Benchmark for (NH4)2PtBr6 (Fm-3m)

Density: calculated: r2SCAN+rVV10 4.36 g/cm³ | measured: 4.26 g/cm³ (298 K); 4.265 g/cm³ (297 K)